Computed values

DFT-LDA predicts that SrBi2HfO6 [R3] has a calculated Eg^dir of 3.233 eV. r2SCAN meta-GGA predicts that ordered CsLi2As0.5Sb0.5 [Pmm2] has a calculated band gap of 1.04 eV.